Simulation summary

compound & symmetry & functional & DOS near EF (about ±0.2 eV) [states/eV per atom] & average band velocity magnitude at EF [10⁵ m/s] & Hill shear modulus [GPa] & aggregate Young's modulus Y (VRH) [GPa] & elastic constant C11 [GPa] & elastic constant C12 [GPa] \\
\hline
Pd1 Ru3 & Pm-3m, cubic & PBEsol & 1.159 & 5.194 & 178.1 & 448.5 & 492.1 & 219.6 \\